Calculated properties

LiCrMoCl7 (Pc, no. 7)
functional: DFT-r2SCAN
formation enthalpy: -1.5 eV/atom